strontium titanium nitride SrTiN2 (No. 129), niobium substitutional on titanium (Nb_Ti)
functional: r2SCAN with HSE06 band edges
remark: further charges may be stable
(+1/0) level relative to the valence band maximum: 1.95 eV
(+1/0) level's depth below the conduction band minimum: 0.01 eV

Rh2O3 (Pbcn), interstitial O, in the growth that favours it most
functional: r2SCAN with HSE06 band edges
E_form (E_F at midgap): 4.40 eV

NaPO3NH3 (P63), Cl on O's site
functional: DFT-HSE06
(+1/-1) level relative to the valence band maximum: 4.63 eV
(+1/-1) level's depth below the conduction band minimum: 2.43 eV

potassium indium telluride KInTe2 (No. 140), (211) facet, KIn-terminated, with Te beneath
functional: r2SCAN+rVV10
Δz of surface K (positive away from the slab center): -0.03 Å
Δz of surface In (positive away from the slab center): -0.70 Å

red mercury(II) iodide, (114) facet, I-terminated, with Hg beneath, from the bulk band edges
functional: r2SCAN+rVV10
ionization potential (IP): 6.50 eV

GdFeO3-type YVO3, (100) facet, terminated by 2 O, with Y beneath
functional: r2SCAN+U
E_surf: 1.52 J m-2

Mg3TeO6 (R-3), C on O's site, site 18f at 0.03 0.2 0.4, in the growth that favours it most
functional: r2SCAN with HSE06 band edges
remark: further charges may be stable
E_form (E_F at midgap): 7.03 eV

polar orthorhombic hafnium dioxide (No. 29), tantalum–aluminum complex (Ta_Hf–Al_Hf)
functional: DFT-HSE06
remark: the host may rearrange around Al_Hf(+1)
binding energy of the complex (Fermi level at the host's own trapped hole's level, positive = bound): 0.15 eV